Simulation summary

With WC, we obtain for InAlO3 (space group C2/m) an electron band mass of 0.29 mₑ.
With DFT-PBE, we obtain for In4YAl3N8 (space group Cm) an electron band mass of 0.15 mₑ.